Computed values

| crystal | case | theory | remark | defect formation energy at the electrode Fermi level, referenced to H₂ molecules [eV] |
|---|---|---|---|---|
| TiN(001)/m-HfO₂(010)/TiN(001) stack with 7.5 excess O nm⁻² and an interstitial H | 2.1 Å from the electrode's outer plane at interface 1, 9.4×10¹³ per cm² | PBEsol | one site in one model; its own relaxation would lower it; not checked against measurements | -0.74 |